Computed values

Task: estimate the PBE+D3(BJ) result for a two-dimensional crystal of Bi2 Sb2 Se3 Te3 in #6 (2 layers) (remark: doubtful).
Answer: electron affinity 4.33 eV